Computed values

[HSE] SnSiO4 (P1, No. 1): theoretical E_gap = 4.95 eV
[GGA-PBEsol] Rb2P3N3 (Fmmm): theoretical E_gap = 0.20 eV
[HSE] RuPt7 (Fm-3m, No. 225): theoretical E_gap = 0.00 eV
[DFT-LDA] VTiCN (P4/nmm, No. 129): theoretical E_gap = 0.00 eV
[HSE] GeSn3S7Se (P3m1), on the lattice of HfSn3S7Se: theoretical E_gap = 0.93 eV
[GGA-PBEsol] NbAu (Pmma, No. 51): theoretical E_gap = 0.00 eV
[GGA-PBEsol] NbAg4 (I4/m, No. 87): theoretical E_gap = 0.00 eV
[r2SCAN+D3(BJ)-ATM] Ag2ZnSiS4 (I-4), +1.6% uniaxial strain along [110]: theoretical E_gap = 2.15 eV [lab value: unstrained Ag2ZnSiS4 (Pc): optical gap = 3.28 eV]
[r²SCAN] MgAgGaSe2S (P1): theoretical E_gap = 1.05 eV
[DFT-LDA] Ni2PdSn (P4/mmm, No. 123): theoretical E_gap = 0.00 eV
[HISS] Rh2CuSi2 (P4/mbm): theoretical E_gap = 0.00 eV
[HSE] ScTiP2 (R-3m, No. 166), at 20 GPa: theoretical E_gap = 0.00 eV
[HSE06+D3] zirconium tetrachloride (I-42m, No. 121), at 8 GPa: theoretical E_gap = 4.98 eV
[HISS] Sn3Si3Ge2 (Cm, No. 8) (remark: doubtful): theoretical E_gap = 0.44 eV
[TASK] Pb3HgSTe3 (Amm2): theoretical E_gap = 1.08 eV
[M06] Ir4Bi4Se3S (R3, No. 146): theoretical E_gap = 2.22 eV